a-HfO2 on monolayer WSe2, interstitial H (charge +1; 6.7 Å into the amorphous HfO2 from the interface; nearest its centre are H at 0.0 Å, O at 1.0 Å and O at 1.7 Å) in a stack
functional: PBEsol on HSE06+D3(BJ) geometries
remark: atoms' shifts narrowly missed their lab check; one small model of the interface; includes a wider rearrangement of the stack
initial-state O 1s binding-energy shift caused by the defect (one atom 2.9 Å from the defect's centre, the lower in value of 2 sorts there): -0.08 eV
initial-state O 1s binding-energy shift caused by the defect (one atom 2.9 Å from the defect's centre, the higher in value of 2 sorts there): 0.37 eV
initial-state O 1s binding-energy shift caused by the defect (one atom 3.0 Å from the defect's centre): 0.24 eV
initial-state Hf 4f binding-energy shift caused by the defect (one atom 3.0 Å from the defect's centre): 0.19 eV
initial-state O 1s binding-energy shift caused by the defect (one atom 3.1 Å from the defect's centre, the lower in value of 2 sorts there): 0.08 eV
initial-state O 1s binding-energy shift caused by the defect (one atom 3.1 Å from the defect's centre, the higher in value of 2 sorts there): 0.25 eV